First-principles data

Within PBEsol on rescaled r2SCAN geometries, a free-standing 0.48 nm diameter [100] nanowire of RhAl (space group No. 221) (4 atoms/cell, cell formula Al2Rh2, 300 K, I ∥ wire axis) (remark: not checked against measurements) is found to have a conductance in the ballistic limit (Fermi energy shifted by -0.2 eV) of 2.00 G₀, a conductance in the ballistic limit (Fermi energy shifted by -0.1 eV) of 2.00 G₀, a conductance in the ballistic limit (Fermi energy shifted by +0.1 eV) of 2.44 G₀ and a conductance in the ballistic limit (Fermi energy shifted by +0.2 eV) of 2.12 G₀.
Within RPBE on rescaled r2SCAN geometries, a free-standing 1.52 nm diameter [110] nanowire of RuAl (space group No. 221) (58 atoms/cell, cell formula Al29Ru29, 300 K, I ∥ wire axis) (remark: not checked against measurements; functionals differ widely on its moments; the k-mesh may miscount a channel) is found to have a conductance in the ballistic limit (Fermi energy shifted by -0.2 eV) of 13.4 G₀, a conductance in the ballistic limit (Fermi energy shifted by -0.1 eV) of 13.4 G₀, a conductance in the ballistic limit (Fermi energy shifted by +0.1 eV) of 11.8 G₀ and a conductance in the ballistic limit (Fermi energy shifted by +0.2 eV) of 11.8 G₀.
Within RPBE on rescaled r2SCAN geometries, a free-standing 1.27 nm diameter [100] nanowire of Al (space group Fm-3m) (32 atoms per repeat, 300 K, current along the wire) (remark: not checked against measurements) is found to have a ballistic conductance of 22.4 G₀, an area-normalized ballistic conductance of 1.31 ×10¹⁵ S/m², a (G_bal/A)/(G_bal/A)_bulk of 0.859 and a bulk-normalized conductivity (CRTA, same τ as bulk) of 0.599.
A free-standing 1.03 nm diameter [001] nanowire of WSi2 (space group No. 139) (48 atoms/cell, cell formula W16Si32, 300 K, I ∥ wire axis) was studied in RPBE on rescaled r2SCAN geometries (remark: not checked against measurements), where its conductance in the ballistic limit (Fermi energy shifted by -0.2 eV) equals 11.6 G₀, its conductance in the ballistic limit (Fermi energy shifted by -0.1 eV) equals 8.67 G₀, its conductance in the ballistic limit (Fermi energy shifted by +0.1 eV) equals 4.83 G₀ and its conductance in the ballistic limit (Fermi energy shifted by +0.2 eV) equals 6.59 G₀.
Within RPBE on rescaled r2SCAN geometries, a free-standing 0.83 nm diameter [2-1-10] nanowire of MoP (space group No. 187) (12 atoms/cell, cell formula Mo6P6, 300 K, I ∥ wire axis) (remark: not checked against measurements; functionals differ widely on its moments) is found to have a ballistic conductance of 4.16 G₀, an area-normalized ballistic conductance of 0.596 ×10¹⁵ S/m², a (G_bal/A)/(G_bal/A)_bulk of 0.986, a bulk-normalized conductivity (CRTA, same τ as bulk) of 0.567 and a majority-spin fraction of the ballistic conductance of 57 %.
A free-standing 0.55 nm diameter [110] nanowire of CoSi (space group No. 198) (14 atoms/cell, cell formula Co7Si7, 300 K, I ∥ wire axis) was studied in r2SCAN meta-GGA (remark: not checked against measurements; partly reconstructed from the ideal cut; magnetic here, unlike the bulk, perhaps spuriously), where its conductance in the ballistic limit (Fermi energy shifted by -0.2 eV) equals 1.59 G₀, its conductance in the ballistic limit (Fermi energy shifted by -0.1 eV) equals 0.637 G₀, its conductance in the ballistic limit (Fermi energy shifted by +0.1 eV) equals 0.775 G₀ and its conductance in the ballistic limit (Fermi energy shifted by +0.2 eV) equals 1.59 G₀.
A free-standing 0.94 nm diameter [10-10] nanowire of Ru (space group No. 194) (periodic cell of 24 atoms, current parallel to the wire, at 300 K) was studied in r2SCAN meta-GGA (remark: not checked against measurements; magnetic here, unlike the bulk, perhaps spuriously; functionals differ widely on its moments), where its conductance in the ballistic limit (Fermi energy shifted by -0.2 eV) equals 6.83 G₀, its conductance in the ballistic limit (Fermi energy shifted by -0.1 eV) equals 6.40 G₀, its conductance in the ballistic limit (Fermi energy shifted by +0.1 eV) equals 6.39 G₀ and its conductance in the ballistic limit (Fermi energy shifted by +0.2 eV) equals 6.04 G₀.
A free-standing 1.7 nm diameter [100] nanowire of W (space group No. 229) (periodic cell of 45 atoms, current parallel to the wire, at 300 K) was studied in r2SCAN meta-GGA (remark: not checked against measurements; the k-mesh may miscount a channel), where its ballistic conductance equals 25.4 G₀, its area-normalized ballistic conductance equals 0.868 ×10¹⁵ S/m², its (G_bal/A)/(G_bal/A)_bulk equals 0.992 and its bulk-normalized conductivity (CRTA, same τ as bulk) equals 0.539.